First-principles data

DFT-r2SCAN run on CrNi5 (Cmmm, #65) finished: energy of formation = 0.03 eV/atom
DFT-r2SCAN run on Ca2AgZn3Ge4 (P-4m2, #115) finished: energy of formation = -0.34 eV/atom
DFT-r2SCAN run on ZrNiRhZn (F-43m, #216) finished: energy of formation = -0.56 eV/atom
r2SCAN+U run on MnTiV4O12 (C2) finished: energy of formation = -2.48 eV/atom